When CoNi2Cu2 (R3m) (+1.5% biaxial strain in the (0001) plane) is calculated with PBEsol, the volume per atom is 10.9 A^3/atom.

We ran HSE06@PBE on ZrSnGe3SiN8 (Pm) and found that its calculated energy band gap is 2.58 eV.

We ran PET-OMat-S (machine-learned potential) on Hg2Sn2S3Te (Pmmm) and found that its bulk modulus B_0 is 51 GPa.

We ran r2SCAN on Nb3WO8 (P2/m) (+1% biaxial strain in the (001) plane) and found that its a is 5.009 Å, its b is 2.858 Å, its lattice parameter c is 9.804 Å, its mass per unit volume is 6.987 g/cm^3, its average distance from each atom to its closest neighbor is 1.997 Å and its shortest Nb–neighbor distance in the first coordination shell is 2.000 Å.

We ran PBE on MoCrSb4 (P2) (-1% biaxial strain parallel to (010)) and found that its volume per atom is 23.4 A^3/atom.

When zinc-blende ZnS is calculated with PBE, the mass per unit volume is 4.012 g/cm^3, the average distance from each atom to its closest neighbor is 2.357 Å, the a is 5.444 Å and the minimum distance from Zn to any other atom is 2.357 Å. Measurements on it find a density of 4.1 g/cm³ (sphalerite) and a = 5.406 Å (sphalerite, synthetic).

We ran r2SCAN on Ga3AlO6 (R3) and found that its formation energy is -2.37 eV/atom.

When an atomically thin sheet of ZrSSe (in-plane ε_xx = ε_yy = -1.6%) is calculated with WC, the CBM effective mass is 0.34 m_e.